Calculated properties

monoclinic Zr3Fe (100) (space group C2/m, No. 12), outermost layer Zr, subsurface 2 Zr / r²SCAN / directionally averaged tensile surface stress: 0.9 N/m
tetragonal Ge5Te4Se (107) (space group I4/mmm, No. 139), outermost layer half a layer of Ge, subsurface Te and Ge / r2SCAN+rVV10 / directionally averaged tensile surface stress: 0.6 N/m
DyZn12 (space group I4/mmm), (110) surface, ending in half a plane of Zn over 2 Zn and 2 Zn / r²SCAN / directionally averaged tensile surface stress: 2.0 N/m
Rb3MnH5 (space group I4/mcm), (100) surface, ending in Rb over 2 H / r²SCAN / directionally averaged tensile surface stress: 0.1 N/m
orthorhombic In2SiF6 (010) (space group Fmmm, No. 69), outermost layer 2 F, subsurface In2SiF2 / r2SCAN+rVV10 / directionally averaged tensile surface stress: 0.1 N/m
rhombohedral AgAsSe2 (10-14) (space group R-3m, No. 166), outermost layer AgAsSe2, subsurface AgAsSe2 / r²SCAN / directionally averaged tensile surface stress: 0.3 N/m
CoNiSi (space group Pnma), (100) surface, ending in Co over Ni / r²SCAN / directionally averaged tensile surface stress: 0.2 N/m
trigonal CoPdSb2 (0001) (space group P-3m1, No. 164), outermost layer half a layer of Pd, subsurface Sb / r²SCAN / directionally averaged tensile surface stress: 1.1 N/m